Computed values

Compound, Theory, Remark, Result
tetragonal CdSiAs₂(110)/rhombohedral RbSmSe₂(101̄1), r2SCAN+rVV10 with HSE06 band edges, 4f levels left out, valence band discontinuity ΔE_v (positive if higher in CdSiAs₂) 1.05 eV; conduction band discontinuity ΔE_c (positive if higher in CdSiAs₂) -0.0115 eV
I-42d ZnGeP2(100) on Cmcm Ta3N5(110), r2SCAN+rVV10 with HSE06 band edges, -, valence band discontinuity ΔE_v (positive if higher in ZnGeP₂) 1.57 eV; conduction band discontinuity ΔE_c (positive if higher in ZnGeP₂) 1.20 eV
rhombohedral RbHoO₂(0001)/cubic Ge(111), r2SCAN+rVV10 with HSE06 band edges, 4f levels left out, valence band discontinuity ΔE_v (positive if higher in RbHoO₂) -0.973 eV; conduction band discontinuity ΔE_c (positive if higher in RbHoO₂) 3.42 eV
P3121 AlAsO4(0001) on P63/mmc MoSe2(0001), r2SCAN+rVV10 with HSE06 band edges, -, valence band discontinuity ΔE_v (positive if higher in AlAsO₄) -3.45 eV; conduction band discontinuity ΔE_c (positive if higher in AlAsO₄) 1.38 eV
Fm-3m KF(100) on I4/mmm Bi2O2Se(101), r2SCAN+rVV10 with HSE06 band edges, -, valence band discontinuity ΔE_v (positive if higher in KF) -3.73 eV; conduction band discontinuity ΔE_c (positive if higher in KF) 3.72 eV
orthorhombic AgCu₂PS₄(110)/trigonal La₂O₃(0001), r2SCAN+rVV10 with HSE06 band edges, -, valence band discontinuity ΔE_v (positive if higher in AgCu₂PS₄) 1.18 eV; conduction band discontinuity ΔE_c (positive if higher in AgCu₂PS₄) -1.60 eV
cubic Pr₂O₃(110)/tetragonal BaTiO₃(110), r2SCAN+rVV10 with HSE06 band edges, 4f levels left out, valence band discontinuity ΔE_v (positive if higher in Pr₂O₃) -0.182 eV; conduction band discontinuity ΔE_c (positive if higher in Pr₂O₃) 1.58 eV
I4/mmm BaO2(001) on Pnma NdRhO3(100), r2SCAN+rVV10 with HSE06 band edges, 4f levels left out, valence band discontinuity ΔE_v (positive if higher in BaO₂) -0.771 eV; conduction band discontinuity ΔE_c (positive if higher in BaO₂) 0.823 eV
hexagonal GaN(101̄0)/orthorhombic LiC(101), r2SCAN+rVV10 with HSE06 band edges, -, valence band discontinuity ΔE_v (positive if higher in GaN) 1.19 eV; conduction band discontinuity ΔE_c (positive if higher in GaN) -0.251 eV
Fm-3m HoN(100) on Pm-3m SrZrO3(110), r2SCAN+rVV10 with HSE06 band edges, 4f levels left out, valence band discontinuity ΔE_v (positive if higher in HoN) 2.19 eV; conduction band discontinuity ΔE_c (positive if higher in HoN) -1.83 eV
R-3 BiI3(01-12) on P21/m ZrSe3(001), r2SCAN+rVV10 with HSE06 band edges, -, valence band discontinuity ΔE_v (positive if higher in BiI₃) -0.698 eV; conduction band discontinuity ΔE_c (positive if higher in BiI₃) 0.357 eV
"Cmce Bi2TeO6(010) on I-4 ZnAl2Se4(100), fit 2", r2SCAN+rVV10 with HSE06 band edges, -, valence band discontinuity ΔE_v (positive if higher in Bi₂TeO₆) -1.27 eV; conduction band discontinuity ΔE_c (positive if higher in Bi₂TeO₆) -1.53 eV
trigonal CaMg₂As₂(0001)/orthorhombic BaZnOS(001), r2SCAN+rVV10 with HSE06 band edges, -, valence band discontinuity ΔE_v (positive if higher in CaMg₂As₂) 0.240 eV; conduction band discontinuity ΔE_c (positive if higher in CaMg₂As₂) -1.30 eV
cubic GeTe(110)/orthorhombic ZnCl₂(010), r2SCAN+rVV10 with HSE06 band edges, -, valence band discontinuity ΔE_v (positive if higher in GeTe) 3.32 eV; conduction band discontinuity ΔE_c (positive if higher in GeTe) -1.97 eV
monoclinic Ta₂O₅(100)/trigonal Ba₅Ta₄O₁₅(0001), r2SCAN+rVV10 with HSE06 band edges, -, valence band discontinuity ΔE_v (positive if higher in Ta₂O₅) -0.493 eV; conduction band discontinuity ΔE_c (positive if higher in Ta₂O₅) -0.154 eV
"trigonal SrMg₂N₂(101̄1)/hexagonal CdSe(101̄0), lattice match 2", r2SCAN+rVV10 with HSE06 band edges, -, valence band discontinuity ΔE_v (positive if higher in SrMg₂N₂) 0.879 eV; conduction band discontinuity ΔE_c (positive if higher in SrMg₂N₂) 2.37 eV
orthorhombic Ba₂PdF₆(111)/tetragonal La₂Pd₂O₅(100), r2SCAN+rVV10 with HSE06 band edges, -, valence band discontinuity ΔE_v (positive if higher in Ba₂PdF₆) -1.23 eV; conduction band discontinuity ΔE_c (positive if higher in Ba₂PdF₆) -0.0689 eV
Pm-3m Ca3BiN(110) on F-43m InAs(110), r2SCAN+rVV10 with HSE06 band edges, -, valence band discontinuity ΔE_v (positive if higher in Ca₃BiN) 0.465 eV; conduction band discontinuity ΔE_c (positive if higher in Ca₃BiN) 0.883 eV
"F-43m BN(110) on I4/mmm Rb2HgO2(110), fit 2", r2SCAN+rVV10 with HSE06 band edges, -, valence band discontinuity ΔE_v (positive if higher in BN) -1.13 eV; conduction band discontinuity ΔE_c (positive if higher in BN) 1.27 eV
"Fm-3m LiI(110) on F-43m InP(110), fit 2", r2SCAN+rVV10 with HSE06 band edges, -, valence band discontinuity ΔE_v (positive if higher in LiI) -1.04 eV; conduction band discontinuity ΔE_c (positive if higher in LiI) 2.54 eV
Amm2 La4O4Se3(100) on Fm-3m SrS(100), r2SCAN+rVV10 with HSE06 band edges, -, valence band discontinuity ΔE_v (positive if higher in La₄O₄Se₃) 0.223 eV; conduction band discontinuity ΔE_c (positive if higher in La₄O₄Se₃) -0.965 eV
rhombohedral RbTmS₂(0001)/hexagonal MoTe₂(0001), r2SCAN+rVV10 with HSE06 band edges, 4f levels left out, valence band discontinuity ΔE_v (positive if higher in RbTmS₂) 0.705 eV; conduction band discontinuity ΔE_c (positive if higher in RbTmS₂) 2.68 eV
"tetragonal MgGeAs₂(001)/monoclinic Ba₂ZnO₃(001), lattice match 2", r2SCAN+rVV10 with HSE06 band edges, -, valence band discontinuity ΔE_v (positive if higher in MgGeAs₂) 2.20 eV; conduction band discontinuity ΔE_c (positive if higher in MgGeAs₂) -0.751 eV
hexagonal LaSeF(0001)/rhombohedral Sb₂TeSe₂(0001), r2SCAN+rVV10 with HSE06 band edges, -, valence band discontinuity ΔE_v (positive if higher in LaSeF) 0.405 eV; conduction band discontinuity ΔE_c (positive if higher in LaSeF) 2.35 eV
tetragonal CuPN₂(110)/cubic InP(110), r2SCAN+rVV10 with HSE06 band edges, -, valence band discontinuity ΔE_v (positive if higher in CuPN₂) -0.287 eV; conduction band discontinuity ΔE_c (positive if higher in CuPN₂) 1.62 eV
tetragonal AuI(001)/tetragonal CuInSe₂(110), r2SCAN+rVV10 with HSE06 band edges, -, valence band discontinuity ΔE_v (positive if higher in AuI) 0.236 eV; conduction band discontinuity ΔE_c (positive if higher in AuI) 1.60 eV
tetragonal Ba₂ZrO₄(110)/tetragonal CuInSe₂(101), r2SCAN+rVV10 with HSE06 band edges, -, valence band discontinuity ΔE_v (positive if higher in Ba₂ZrO₄) -1.95 eV; conduction band discontinuity ΔE_c (positive if higher in Ba₂ZrO₄) 1.92 eV
P63mc InN(0001)A on P-31m InSiTe3(0001), r2SCAN+rVV10 with HSE06 band edges, -, valence band discontinuity ΔE_v (positive if higher in InN) -0.945 eV; conduction band discontinuity ΔE_c (positive if higher in InN) -1.13 eV
tetragonal InGaAs₂(100) [zincblende (110)]/rhombohedral MgTiO₃(101̄4), r2SCAN+rVV10 with HSE06 band edges, -, valence band discontinuity ΔE_v (positive if higher in InGaAs₂) 3.73 eV; conduction band discontinuity ΔE_c (positive if higher in InGaAs₂) -0.981 eV
cubic Li₂AgSb(110)/tetragonal CuGaS₂(101), r2SCAN+rVV10 with HSE06 band edges, -, valence band discontinuity ΔE_v (positive if higher in Li₂AgSb) 1.03 eV; conduction band discontinuity ΔE_c (positive if higher in Li₂AgSb) -0.489 eV
cubic BaZrO₃(110)/tetragonal HfO₂(100), r2SCAN+rVV10 with HSE06 band edges, -, valence band discontinuity ΔE_v (positive if higher in BaZrO₃) 0.140 eV; conduction band discontinuity ΔE_c (positive if higher in BaZrO₃) -1.49 eV
P212121 BaSiO3(001) on P63mc BeO(10-10), r2SCAN+rVV10 with HSE06 band edges, -, valence band discontinuity ΔE_v (positive if higher in BaSiO₃) -0.0344 eV; conduction band discontinuity ΔE_c (positive if higher in BaSiO₃) -3.17 eV